DFT results

Co₅TiS₆ in No. 162 / PBEsol+SOC (remark: doubtful: it includes the strain energy of another functional's geometry) / mixing energy relative to TiS and CoS in the P63/mmc structure 25.27 meV atom⁻¹
CoTiS₂ in No. 162 / r2SCAN+rVV10 (remark: doubtful: the cell and its end members may not have kept one structure) / mixing energy relative to TiS and CoS in the P63/mmc structure -98.69 meV atom⁻¹